Formula; Method; Remark; Θ(O) [ML]
oxygen on the Pt(111)-supported Pd monolayer following 30 L O2 exposure at 200 K; kinetic Monte Carlo on the mean of r²SCAN and BEEF-vdW; a saddle wasn't confirmed; 0.04
O_ads on Nb(110) (O2 dose 1000 L, dosing temperature 250 K); kinetic Monte Carlo on the mean of r²SCAN and BEEF-vdW; a bulk oxide is more stable; 1
oxygen adlayer formed by 10 langmuirs of O2 at 450 K on Pt(111) strained by +2%; kinetic Monte Carlo on the mean of r²SCAN and BEEF-vdW; -; 0.17
O_ads on Co(0001) (O2 dose 3 L, dosing temperature 350 K); kinetic Monte Carlo on the mean of r²SCAN and BEEF-vdW; a bulk oxide is more stable; 0.27
O_ads on Zr(0001) (O2 dose 147 L, dosing temperature 400 K); kinetic Monte Carlo on r²SCAN (VASP); -; 0.87
oxygen on V(110), after 300 L of O2 at 600 K; kinetic Monte Carlo on BEEF-vdW (VASP); -; 1
O_ads on Rh(111) (O2 dose 31.5 L, dosing temperature 450 K); kinetic Monte Carlo on r²SCAN (VASP); -; 0.39
O_ads on Al(111) (O2 dose 300 L, dosing temperature 600 K); kinetic Monte Carlo on the mean of r²SCAN and BEEF-vdW; a bulk oxide is more stable; 1